Calculated properties

CoPd$_{5}$Se$_{4}$ (I222, no. 23), double counting: fixed, bands: pbesol, kelvin: 600 by PBEsol+DMFT at 600 K with a fixed double counting, paramagnetic => PM-state E$_{gap}$ (DMFT) 0.0 eV, mass enhancement m*/m from DFT+DMFT 1.25, linear specific-heat coefficient γ (DMFT, per f.u.) 19.5 mJ/(mol K²), maximum persistent local magnetic moment along one axis in the paramagnetic state (DMFT) 0.37 μB, largest instantaneous local magnetic moment along one axis from DMFT 1.52 μB
Co$_{2}$Cu$_{3}$ (R$\bar{3}$m, no. 166), double counting: fixed, bands: r2scan, kelvin: 300 by r2SCAN+DMFT at 300 K with a fixed double counting, paramagnetic => PM-state E$_{gap}$ (DMFT) 0.0 eV, maximum persistent local magnetic moment along one axis in the paramagnetic state (DMFT) 0.42 μB, largest instantaneous local magnetic moment along one axis from DMFT 1.53 μB